Simulation summary

Within PET-OMAD-S (machine-learned potential), tetragonal hafnium lead oxide (HfPbO4) (space group P-421m, tetragonal) is found to have a lattice thermal conductivity (κxx + κyy + κzz)/3 at room temperature of 13.35 W m-1 K-1, a 300 K lattice thermal conductivity (LTC) transverse to the c axis of 12.95 W m-1 K-1, a c-axis κ_lat at room temperature of 14.16 W m-1 K-1 and a mean phonon thermal conductivity κph at room temperature, excluding phonon-isotope scattering of 13.39 W m-1 K-1.
Within DFT (r2SCAN), orthorhombic gadolinium molybdenum nitride (GdMoN3) (space group Cmcm, orthorhombic) is found to have a formation energy per atom of -1.05 eV per atom.